boron on silicon's site with extra hydrogen near the interface of amorphous SiO$_2$ on amorphous InGaZnO$_4$, model 2, z = 3.0 Å into amorphous SiO$_2$, with z = 0 at interface 1
functional: DFT-r2SCAN
remark: one site in one model; includes a wider rearrangement of the stack; not checked against measurements
dissociation energy for release of a free H atom, E$_F$ at midgap of a-InGaZnO$_4$: 4.67 eV
binding energy E$_b$ referenced to an isolated H atom, positive for a bound state, for the Fermi level at the conduction band minimum of amorphous InGaZnO$_4$: 3.91 eV

O vacancy with added H near the amorphous Al$_2$O$_3$/amorphous InGaZnO$_4$ interface, z = 5.1 Å into amorphous Al$_2$O$_3$, with z = 0 at interface 2
functional: DFT-HSE06
remark: one site in one model; not checked against measurements
dissociation energy for release of a free H atom, defect charge q = +1 in both initial and final states: 3.56 eV

regular C-C bond with added H near the interface of SiO2 on the polar faces of 4H-SiC (model 4), 1.1 Å inside 4H-SiC from interface 1, SiO$_2$/4H-SiC on the (0001) Si face
functional: DFT-r2SCAN
remark: one site in one model; the passivant doesn't stay bonded at the defect; the defect moves or rebonds away from this site; not checked against measurements
dissociation energy for release of a free H atom, defect charge q = 0 in both initial and final states: 1.61 eV
H binding energy relative to the gas-phase atom (positive when bound, E$_F$ midway between the VBM and CBM of 4H-SiC): 1.61 eV

SiO$_2$/Si(110), Si dangling bond (backed by three Si, a centre of the Pb family) with added H near the interface, 0.9 Å deep in Si, measured from interface 2
functional: HISS
remark: one site in one model; a lower structure may be missing; the same calculation in HSE06 missed its lab check
dissociation energy for release of a free H atom, defect charge q = 0 in both initial and final states: 3.37 eV
binding energy relative to an isolated H atom with the Fermi level at the Si valence band maximum (positive = bound): 3.13 eV
binding energy relative to an isolated H atom with the Fermi level at Si midgap (positive = bound): 3.37 eV
binding energy relative to an isolated H atom with the Fermi level at the Si conduction band minimum (positive = bound): 3.37 eV

O vacancy with added H near the amorphous HfO$_2$/amorphous In$_3$GaZn$_2$O$_8$ interface, z = 2.9 Å into amorphous In$_3$GaZn$_2$O$_8$, with z = 0 at interface 1
functional: HISS
remark: one site in one model; not checked against measurements
dissociation energy for release of a free H atom, defect charge q = +1 in both initial and final states: 2.92 eV
binding energy E$_b$ referenced to an isolated H atom, positive for a bound state, for the Fermi level at the conduction band minimum of amorphous In$_3$GaZn$_2$O$_8$: 2.66 eV

magnesium substituting for gallium together with added hydrogen near the amorphous Al$_2$O$_3$/amorphous InGa$_3$Zn$_2$O$_8$ interface, z = 2.3 Å into amorphous InGa$_3$Zn$_2$O$_8$, with z = 0 at interface 1
functional: HISS
remark: one site in one model; not checked against measurements
dissociation energy for release of a free H atom, defect charge q = 0 in both initial and final states: 5.11 eV
detachment energy of hydrogen as a free atom when the Fermi level lies at the valence band edge of amorphous InGa$_3$Zn$_2$O$_8$: 5.11 eV
dissociation energy for release of a free H atom, E$_F$ at midgap of a-InGa$_3$Zn$_2$O$_8$: 4.74 eV
binding energy E$_b$ referenced to an isolated H atom, positive for a bound state, for the Fermi level at the conduction band minimum of amorphous InGa$_3$Zn$_2$O$_8$: 2.84 eV

Al_In + H near the a-Al$_2$O$_3$/bixbyite-In$_2$O$_3$(001) interface, 6.6 Å past interface 1 into the bixbyite In$_2$O$_3$
functional: DFT-r2SCAN
remark: one site in one model; not checked against measurements
binding energy relative to an isolated H atom (positive when bound) with the Fermi level at the valence band maximum of bixbyite In$_2$O$_3$: 4.17 eV
energy cost of removing the bound H as a free atom with E$_F$ at mid-gap of bixbyite-phase In$_2$O$_3$: 3.66 eV
energy gain on capture of a neutral H atom from vacuum (Fermi level at the CBM of In$_2$O$_3$ in the bixbyite structure, positive if exothermic): 2.83 eV

O vacancy with added H near the amorphous Al$_2$O$_3$/amorphous In$_3$GaZn$_2$O$_8$ interface, z = 1.3 Å into amorphous Al$_2$O$_3$, with z = 0 at interface 1
functional: HISS
remark: one site in one model; a nearby site is lower; a lower state of another sort isn't counted; a lower structure may be missing; the passivant doesn't stay bonded at the defect; includes a wider rearrangement of the stack; its depth differs with its charge; not checked against measurements
detachment energy of hydrogen as a free atom when the Fermi level lies at the valence band edge of amorphous In$_3$GaZn$_2$O$_8$: 6.86 eV
dissociation energy for release of a free H atom, E$_F$ at midgap of a-In$_3$GaZn$_2$O$_8$: 5.27 eV
binding energy E$_b$ referenced to an isolated H atom, positive for a bound state, for the Fermi level at the conduction band minimum of amorphous In$_3$GaZn$_2$O$_8$: 3.68 eV

O vacancy with added H near the interface of amorphous HfO2 on monolayer WSe2, z = 2.0 Å into amorphous HfO$_2$, with z = 0 at interface 1
functional: r²SCAN+rVV10
remark: one site in one model; not checked against measurements
dissociation energy for release of a free H atom, defect charge q = +1 in both initial and final states: 3.80 eV

dangling bond on twofold Si-coordinated N with H added near the Si$_3$N$_4$/Si(001) interface, z = 4.1 Å into amorphous Si$_3$N$_4$, with z = 0 at interface 2
functional: DFT-r2SCAN
remark: one site in one model; a lower structure may be missing; not checked against measurements
binding energy relative to an isolated H atom with the Fermi level at the Si valence band maximum (positive = bound): 3.99 eV
binding energy relative to an isolated H atom with the Fermi level at Si midgap (positive = bound): 3.61 eV
binding energy relative to an isolated H atom with the Fermi level at the Si conduction band minimum (positive = bound): 3.23 eV

an N dangling bond (backed by three Ga) with added H near the interface of SiO2 on the polar faces of Al0.25Ga0.75N, 1.1 Å into the Al0.25Ga0.75N from interface 2, the N face, (000-1), of Al0.25Ga0.75N against SiO2
functional: DFT-HSE06
remark: one site in one model; the defect moves or rebonds away from this site; a lower structure may be missing; not checked against measurements
dissociation energy for release of a free H atom, defect charge q = +1 in both initial and final states: 3.35 eV
E$_b$ vs. free H atom (E$_F$ = E$_V$ of Al$_{0.25}$Ga$_{0.75}$N, positive when bound): 3.35 eV